DFT results

Crystal, Space group, System, Method, Theoretical bandgap [eV]
SrIrCoSi2 (100), I-4m2, 4.0 Å film, PBEsol, 0.00